* MoO2(101) [P4_2/mnm] grown on Pd(111) [Fm-3m]: r2SCAN+rVV10 work of separation 2.73 J/m², shortest distance across 2.16 Å